{"compound": "low-cristobalite SiO2(101) carrying 4.9 single (Q³) SiOH groups per 100 Å²", "system": "reaction O-BF2* + H2O → O-BF(OH)* + HF (co-reactant's ligand exchange; following O-H* + BF3 → O-BF2* + HF; the grafted B is bonded to one O of the surface), lateral cell size 1.63 nm²", "method": "RPBE//r2SCAN+rVV10", "remark": "r2SCAN+rVV10 missed its lab check on barriers", "activation barrier (from the adsorbed state) [eV]": 0.74, "transition-state energy (relative to the separated reactants) [eV]": 0.33, "reverse barrier (from the adsorbed products) [eV]": 0.46, "overall barrier (largest rise from any state to a later one, desorption included) [eV]": 0.74}
{"compound": "Si(100)-(2×1), with one F on each dimer atom", "system": "etch step (*Si)2(*SiF)SnF + HF(g) → (*Si)2SnF2 + *SiHF (HF breaking the Sn-Si dimer bond; Sn in place of the reacting Si atom), 1.18 nm² cell", "method": "RPBE//r2SCAN+rVV10", "remark": "r2SCAN+rVV10 missed its lab check on barriers", "activation barrier (from the adsorbed state) [eV]": 1.37}
{"compound": "a-Si3N4 with 4.3 NH2/nm² and 4.3 NH/nm²", "system": "etch step (*N)2(*NH)Si(OH) + H2O(g) + H2O(g) → (*N)2Si(OH)2···*NH2 + H2O(g) (H2O adding across the Si-N back bond (to *NH), with a second H2O as the proton's relay), reacting Si (pre-reaction bonds Si–O 1.64, Si–N 1.71/1.79/1.86 Å), 1.16 nm² slab cell", "method": "HSE06-D3(BJ)//r2SCAN+rVV10", "remark": "r2SCAN+rVV10 missed its lab check on barriers; a lower path may exist; its edge-sharing tetrahedra may be unusually reactive; one patch of a glass that a learned potential made; one site of one small amorphous model; other bonds change too; the surface is metastable, as it has a lower form", "activation barrier (from the adsorbed state) [eV]": 1.87, "transition-state energy (relative to the separated reactants) [eV]": 0.56, "reverse barrier (from the adsorbed products) [eV]": 3.59}